Calculated properties

According to binary-encounter-Bethe (BEB) theory on G0W0 levels//ωB97X-D3(BJ), gaseous SnHBr3 (name: tribromohydridotin) (remark: this method missed its lab check) has a maximum total electron-impact ionization cross section of 16.8 Å².